DFT results

* Li8Ga (I4/mmm): LDA (remark: doubtful) electronic density of states near the Fermi level (within about 0.2 eV) 0.388 states/eV per atom
* rock salt ScN, +0.5% biaxial strain parallel to (001): PBEsol lowest optical phonon frequency at Γ (imaginary shown as negative) 287.1 1/cm
* ScAl6GaN8 (P3m1), uniaxial strain ε = +1.2% along [0001]: PBEsol strong-absorption edge at α = 10 × 10⁴ cm⁻¹ 3.827 eV, R at 589 nm 17.07 %, 589 nm refractive index 2.408, extinction coefficient at 589 nm 0.000, 193 nm refractive index 2.832, extinction coefficient at 193 nm 1.314
* CsAgCdS2 (I-4m2): PBEsol hole effective mass mh* harmonically averaged over directions 0.595 m0, Voigt–Reuss–Hill shear modulus 15.69 GPa, Young's modulus (Voigt–Reuss–Hill average) 40.38 GPa, elastic constant C11 70.32 GPa, elastic constant C12 16.41 GPa
* Ba2Mg4CoPt (Amm2), Amm2 order with 44% unlike pairs: HSE06 net spin moment 0.21 μ_B/atom
* NiVO4 (P2/c), P = 3 GPa: r²SCAN net spin moment 0.17 μ_B/atom
* Ca8Co (Fm-3m), uniaxial strain ε = +0.75% along [110]: vdW-DF-C09 computed Eg 0.00 eV
* Nb2ZnAl3 (R-3m): PBEsol elastic constant C33 321.1 GPa, elastic constant C44 111.6 GPa, Hill-averaged Poisson ratio 0.206, vL (polycrystal) 7.062 km/s, speed of sound (shear waves, polycrystal) 4.297 km/s, elastic-constant Debye temperature TD 570.3 K
* IrPtCu3Al5 (P4mm): MACE-MPA-0 (machine-learned potential) ΔHf -0.48 eV per atom
* CsLiTeBr4Cl2 (C2): PBEsol unit-cell edge length a 6.770 angstrom, unit-cell edge length b 11.96 angstrom, lattice constant c 7.946 angstrom, calculated density 3.399 g/cm³, average nearest-neighbor distance 2.703 angstrom, lattice angle β of the conventional cell 92.41 deg
* RuF2Cl2 (Cmmm): MS-PBEl (remark: not the ground state) net spin moment 0.40 μ_B/atom
* ZrTiVN3 (P-3m1), ordered P-3m1 structure with 33% unlike-atom pairs: optB86b-vdW computed Eg 0.00 eV
* CuCo5 (Cmmm), +2.25% biaxial strain in (100), no Poisson relaxation: r²SCAN electronic density of states near the Fermi level (within about 0.2 eV) 0.698 states/eV per atom, spin polarisation in the vicinity of the Fermi level -63.35 %, highest spin moment of any atom 2.017 μ_B, average in-plane stress (tensile positive) 8.731 GPa
* MgBePbGeAs4 (C2): HSE06 calculated density 5.326 g/cm³, average nearest-neighbor distance 2.381 angstrom, unit-cell edge length a 8.144 angstrom, unit-cell edge length b 11.50 angstrom, lattice constant c 12.90 angstrom, lattice angle β of the conventional cell 108.3 deg
* Sr4Zn3Si (Pmm2): r²SCAN calculated density 3.898 g/cm³, average nearest-neighbor distance 2.940 angstrom, unit-cell edge length a 4.422 angstrom, unit-cell edge length b 4.668 angstrom, lattice constant c 11.86 angstrom, average distance from the Zn site to its 2 nearest neighbors 2.566 angstrom
* CaIn2O4 (Fd-3m): HSE06 bulk modulus 139 GPa
* W2CoNi2Si4 (P3m1): HSE06 volume 13.8 Å³/atom
* HfTa2C (Cmmm), +3% uniaxial strain along [100]: PET-MAD-S 1.6 (machine-learned potential) strain energy 10.89 meV/atom, applied uniaxial stress (σ > 0 for tension) 7.187 GPa
* HfTaV2O6 (R3), at the lattice parameters of TiTaV2O6: r²SCAN average nearest-neighbor distance 2.018 angstrom, average distance from the Hf site to its 6 nearest neighbors 2.077 angstrom
* Nb4Mo3Ni2 (P-3m1): HSE06 electronic density of states near the Fermi level (within about 0.2 eV) 0.825 states/eV per atom
* Ba4SSe3 (R-3m): PET-MAD-S 1.6 (machine-learned potential) lowest optical phonon frequency at Γ (imaginary shown as negative) 48.65 1/cm
* Ga6AlN2As5 (Cm), uniaxial strain ε = -2.4% along [010]: r²SCAN volume 18.7 Å³/atom
* Z phase (NbCrN), -0.8% biaxial strain parallel to (100): PET-OMat-S (machine-learned potential) strain energy 1.790 meV/atom, average in-plane stress (tensile positive) -3.405 GPa
* HfNbMoS6 (R3): r2SCAN+SOC (remark: not the ground state) net spin moment 0.28 μ_B/atom
* L12 AgCu3 (Pm-3m), at the lattice parameters of PdCu3: HSE12s (remark: doubtful: the k-mesh, or the interpolation on it, may be too coarse) electronic density of states near the Fermi level (within about 0.2 eV) 0.280 states/eV per atom, average vF 11.12 10⁵ m/s
* MgAg2GeSe4 (Ama2): PBEsol ΔHf -0.41 eV per atom
* Sr2In6Ga (P-3m1): r²SCAN (remark: doubtful) electronic density of states near the Fermi level (within about 0.2 eV) 0.372 states/eV per atom
* Be3CdCu3S7 (R3m): PET-OMAD-S (machine-learned potential) elastic constant C44 25.04 GPa, Hill-averaged Poisson ratio 0.354, vL (polycrystal) 5.487 km/s, speed of sound (shear waves, polycrystal) 2.606 km/s, elastic-constant Debye temperature TD 342.4 K
* Sr2LuInTe4 (Cmmm), ordered P2/m structure with 62% unlike-atom pairs: r²SCAN energy relative to the P2/m ordering with 46% unlike pairs -63.30 meV/atom
* TiNb4Pt3 (Cmmm): PBEsol computed Eg 0.00 eV
* HfZrNb2Ga2 (P4/mmm): r²SCAN electronic density of states near the Fermi level (within about 0.4 eV) 0.736 states/eV per atom
* rhombohedral double perovskite Ba2BiSbO6: MACE-MPA-0 (machine-learned potential) (remark: doubtful: the cell is unstable against strain in DFT) Voigt–Reuss–Hill shear modulus 43.93 GPa, Young's modulus (Voigt–Reuss–Hill average) 117.5 GPa, elastic constant C11 185.0 GPa, elastic constant C12 109.8 GPa, elastic constant C13 82.08 GPa, elastic constant C33 173.4 GPa